Calculated properties

With PBEsol, we obtain for ordered RbIn0.5Ga0.5H2 in #38 (at the lattice parameters of K2InGaH4) a lowest zone-centre optic mode frequency (negative when imaginary) of 71.70 cm⁻¹.

With HSE06, we obtain for AgTi2 in #139 (ε = +2% along [100], all other strain components zero) a lowest zone-centre optic mode frequency (negative when imaginary) of 124.9 cm⁻¹.

With rVV10, we obtain for MoNbS6V in #8 (+1% (001) biaxial strain) a lowest zone-centre optic mode frequency (negative when imaginary) of 112.6 cm⁻¹.

With r2SCAN, we obtain for NbPd in #51 (at the lattice parameters of VPd) a lowest zone-centre optic mode frequency (negative when imaginary) of 101.4 cm⁻¹.

With PBEsol, we obtain for Au2In3 in #164 a lowest zone-centre optic mode frequency (negative when imaginary) of 44.72 cm⁻¹, a basal-plane resistivity due to electron-phonon scattering at 300 K of 15.16 μΩ-cm, a c-axis electron-phonon resistivity at 300 K of 18.63 μΩ-cm, a total EPC strength λ of 0.768 and a conduction-electron mean free path at 300 K of 7.198 nm.

Calculations on zircon-type O4ScV (external pressure of 6 GPa) with HISS yield a lowest zone-centre optic mode frequency (negative when imaginary) of 92.73 cm⁻¹.

Calculations on As4Hg2PbSn in #121 with HSE06 yield a lowest zone-centre optic mode frequency (negative when imaginary) of 17.86 cm⁻¹.

Calculations on ordered Ge0.2Si0.8 in #119 (external pressure of 1.5 GPa) with PET-OMAD-S (machine-learned potential) yield a lowest zone-centre optic mode frequency (negative when imaginary) of 78.56 cm⁻¹.

Calculations on Cl2CuO2Sn2 in #12 with r²SCAN+rVV10 yield a lowest zone-centre optic mode frequency (negative when imaginary) of 28.43 cm⁻¹.

Calculations on In3BN3P in P3m1 with PBEsol yield a lowest zone-centre optic mode frequency (negative when imaginary) of 57.69 cm⁻¹.

With PBEsol, we obtain for Ru2TaW2 in #139 a lowest zone-centre optic mode frequency (negative when imaginary) of 84.87 cm⁻¹.

With r2SCAN, we obtain for AlIrRuTi in #216 a lowest zone-centre optic mode frequency (negative when imaginary) of 217.8 cm⁻¹.

With HSE06, we obtain for Cu2GaRh in #123 a lowest zone-centre optic mode frequency (negative when imaginary) of 142.8 cm⁻¹.

Calculations on Sn2PdTeS4Se in P1 with r²SCAN+D3(BJ) yield a lowest zone-centre optic mode frequency (negative when imaginary) of 63.71 cm⁻¹.

With Stillinger-Weber (force field), we obtain for Cd2HgSe3 in #44 a lowest zone-centre optic mode frequency (negative when imaginary) of 69.04 cm⁻¹.

With HSEsol, we obtain for Sb2V in #140 a lowest zone-centre optic mode frequency (negative when imaginary) of 121.4 cm⁻¹.

With r²SCAN+D3(BJ), we obtain for CS2 in #64 (external pressure of 6 GPa) a lowest zone-centre optic mode frequency (negative when imaginary) of 82.98 cm⁻¹.

With PBEsol, we obtain for AgCuGaIr in #216 a lowest zone-centre optic mode frequency (negative when imaginary) of 125.6 cm⁻¹.

Calculations on ordered Mg1.5Zn0.5Ag in #65 with PBEsol yield a lowest zone-centre optic mode frequency (negative when imaginary) of 12.18 cm⁻¹, a total EPC strength λ of 0.332 and a conduction-electron mean free path at 300 K of 17.65 nm.

With r2SCAN, we obtain for ordered Rb0.5K0.5Br in #225 a lowest zone-centre optic mode frequency (negative when imaginary) of 81.88 cm⁻¹.

Calculations on F in #166 (external pressure of 4 GPa) with r²SCAN+D3(BJ) yield a lowest zone-centre optic mode frequency (negative when imaginary) of -34.71 cm⁻¹.

With r²SCAN+rVV10, we obtain for Mo3SSe4Te in #8 a lowest zone-centre optic mode frequency (negative when imaginary) of -46.15 cm⁻¹.

With PBEsol, we obtain for Be7CdS5Se3 in #156 (+0.5% (0001) biaxial strain) a lowest zone-centre optic mode frequency (negative when imaginary) of 38.17 cm⁻¹, a mean clamped-ion dielectric constant of 5.846, a mean long-wavelength refractive index of 2.418 and a birefringence (n_e − n_o) of 0.052.

Calculations on AgSbSe in #62 with PBEsol yield a lowest zone-centre optic mode frequency (negative when imaginary) of 16.43 cm⁻¹, a lattice thermal conductivity at 300 K, averaged over x, y and z of 1.049 W/m-K and a Tr(κ_L)/3 at 300 K with zero isotopic mass variance of 1.052 W/m-K.